First-principles data

Compound	System	Theory	Remark	E_bulk(parent crystal) − E_bulk(rutile, P42/mnm) [meV per cation]
free-standing α-PbO₂-type (Pbcn) SnO₂(001) slab with 2 cation layers	indices in the a, b, c = 4.7, 5.7, 5.2 Å setting, adsorbate-free	LDA on r²SCAN+rVV10 geometries	not checked against measurements	36.8